First-principles data

compound, system, method, remark, result
an Al vacancy near the interface of SiO2 on the polar faces of Al0.25Ga0.75N, "3.1 Å into the Al0.25Ga0.75N from interface 1, the metal face, (0001), of Al0.25Ga0.75N against SiO2, at a site bonded to 4 N, Fermi level at the VBM of Al0.25Ga0.75N, against fcc Al", HSE, one site in one model; includes a wider rearrangement of the stack; not converged with the cell's size; a hybrid's energy for a metal is a doubtful reference; not checked against measurements, formation energy (q = -3) 14.33 eV
self-trapped holes (a peroxide at charge +2) in amorphous Ga-Zn oxide (Ga:Zn = 1:1), "within a few Å of an O site at EV, initially d(O–Ga) = 1.85 Å and d(O–Zn) = 1.92, 2.04 Å, EF = EC, vs. pristine film", HSE, "a learned potential made the glass; not checked against measurements, and a related check on crystals missed; a single hole may be bound too weakly; one site in one model; a lower form of another sort isn't counted", "defect formation energy, q = +1 2.78 eV"
silicon monovacancy near the interface of Si2N2O with the (001) face of silicon, "0.9 Å into the Si from interface 1, at a site bonded to 2 N + 2 Si, Fermi level at the VBM of Si, against Si", HISS, one site in one model; a nearby site is lower; a lower state of another sort isn't counted; includes a wider rearrangement of the stack; the carrier is trapped on other atoms nearby; its rebonding leaves an atom further out short of a bond; not checked against measurements, formation energy (q = +1) 4.25 eV; formation energy (q = 0) 4.88 eV; formation energy (q = -1) 6.05 eV
interstitial oxygen near the interface between amorphous HfO2 and the underlying amorphous InGaZnO4, "5.9 Å into the amorphous InGaZnO4 from interface 2, bonded to 1 In + 1 O + 1 Zn at charge 0, bonded to 1 Ga + 1 In + 1 Zn at charge -2, Fermi level at the VBM of amorphous InGaZnO4, against O2 molecules", HISS, one site in one model; its depth differs with its charge; not checked against measurements, formation energy (q = -1) 3.67 eV; formation energy (q = -2) 5.50 eV
atomic O adsorbed on Si-terminated Mo3Si(110) precovered with 14.8 Si per nm², 1.35 nm² cell, optB88-vdW//rev-vdW-DF2, the same calculation in rev-vdW-DF2 missed its lab check on clean surfaces; the surface itself rearranges; the layer has a lower arrangement that the search missed, formation energy relative to H2O(g) and H2(g) -1.92 eV; change in E_ads with respect to the pristine surface (positive = less strongly bound) -1.16 eV
MeCp adsorbed on Rh(100), -, r2SCAN+rVV10//rev-vdW-DF2, the same calculation in rev-vdW-DF2 missed its lab check, formation energy relative to CH4(g) and H2(g) 4.04 eV
BH2 adsorbed on Ru(10-15) precovered with 2.4 Me-amd per nm², "1.69 nm² cell, Me-amd: N,N'-dimethylacetamidinate", r2SCAN+rVV10//rev-vdW-DF2, the same calculation in rev-vdW-DF2 missed its lab check on clean surfaces, formation energy relative to BH3(g) and H2(g) -2.68 eV
N on O's site in amorphous Ga-Zn oxide (Ga:Zn = 2:1), "mean over sites, Fermi level at the conduction band minimum, against ½N2 and ½O2", HISS, "a learned potential made the glass; not checked against measurements, and a related check on crystals missed", "defect formation energy, q = +1 6.76 eV; defect formation energy, q = -1 3.00 eV"